Calculated properties

Task: estimate the HSE06@PBE result for Li8GeO6 (R-3) (on the lattice of Li8SnO6).
Answer: calculated smallest direct gap 5.252 eV

Q: What does r²SCAN give for ordered Zr0.5Ti0.5Se2 (P-4m2)?
A: The energy of formation is -1.08 eV per atom.

Q: What does PBEsol give for YSc2GaN4 (C2/m) (-2.4% uniaxial strain along [001])?
A: The energy relative to the unstrained cell is 6.308 meV/atom and the uniaxial stress, positive in tension is -7.521 GPa.

Q: What does PET-OMAD-S (machine-learned potential) give for Hg6ZnSeTe6 (R3m) (+1% biaxial strain in the (0001) plane)?
A: The volume is 33.2 Å³ per atom.

Task: estimate the WC result for beta1-Cu3Al (Fm-3m).
Answer: density of states within about 0.2 eV of the Fermi level 0.270 states/eV per atom and mean Fermi velocity 11.68 10⁵ m/s

Q: What does SevenNet-0 (machine-learned potential) give for Sr2HfTiO6 (Pmm2) (-1.2% biaxial strain in the (001) plane)?
A: The energy relative to the unstrained cell is 3.738 meV/atom and the mean in-plane stress, positive in tension is -3.659 GPa.

Q: What does r²SCAN give for AgInSe2 (P3m1)?
A: The density of states within about 0.2 eV of the Fermi level is 0.154 states/eV per atom.

Task: estimate the PBE+D3(BJ) result for TiSnS3Se (P3m1) (+2.4% biaxial strain in the (0001) plane).
Answer: energy relative to the unstrained cell 9.943 meV/atom and mean in-plane stress, positive in tension 3.086 GPa